At the r2SCAN meta-GGA level, ZnCrF6 (R-3) shows a wavenumber of the lowest-lying optical phonon at the Brillouin zone centre (negative if imaginary) of 125.7 1/cm.